Calculated properties

We ran r2SCAN meta-GGA on orthorhombic As1 Cd1 in No. 61 and found that its formation energy per atom is -0.2 eV/atom.
When trigonal Al8 Hf1 Y3 in No. 156 is calculated with r2SCAN meta-GGA, the average volume per atom is 19 Å^3/atom.
We ran r2SCAN meta-GGA on tetragonal Ge2 Sc1 Zn1 in No. 139 and found that its small-sphere absorption in water over the 400–700 nm range is 11 μm²/μm³ and its small-sphere absorption in water over the 700–1350 nm range is 4.8 μm²/μm³.
When BaCa2Ga2 in I4/mmm is calculated with r2SCAN meta-GGA, the hyperbolic bandwidth is 0.00 eV and the mean interband ε″ (800–2500 nm) is 23.
We ran r2SCAN meta-GGA on monoclinic Ir2 Ni1 Zn1 in No. 8 and found that its abs(C$_Q$) for Zn is 12.1 MHz and its frequency of the uppermost Zn NQR line is 3.55 MHz.
When D019 MoCo3 in P63/mmc is calculated with r2SCAN meta-GGA, the shear modulus μ is 121 GPa, the elastic modulus is 308 GPa, the Poisson's ratio ν is 0.28, the crystal density is 9.82 g cm⁻³, the bulk modulus (K) is 231 GPa and the A$_U$ is 0.13.
When monoclinic In7 Pd4 Sr3 in No. 12 is calculated with r2SCAN meta-GGA, the ħω_p is 3.67 eV, the root mean square (RMS) electron velocity on the Fermi surface is 5.73 ×10⁵ m/s, the figure of merit ρ$_{0λ}$ is 22.3 ×10⁻¹⁶ Ω m², the lowest plasma frequency ω$_p$ is 2.93 eV, the ω$_p$,max is 4.65 eV and the ρ × λ (best axis) is 14.2 ×10⁻¹⁶ Ω m².
When monoclinic P1 S5 Sc5 in No. 12 is calculated with r2SCAN meta-GGA, the reflectance at a wavelength of 450 nm is 24 %, the reflectance at a wavelength of 550 nm is 18 %, the reflectance at a wavelength of 633 nm is 12 % and the reflectance at a wavelength of 650 nm is 10 %.